DFT results

Ca<sub>3</sub>SO<sub>6</sub> (P2<sub>1</sub>/m) was studied in rev-vdW-DF2, where its mean first-shell distance at the Ca site equals 2.294 angstrom.
Ca<sub>2</sub>TeSeO<sub>6</sub> (Pm) was studied in DFT (PBEsol), where its mean first-shell distance at the Ca site equals 2.588 angstrom.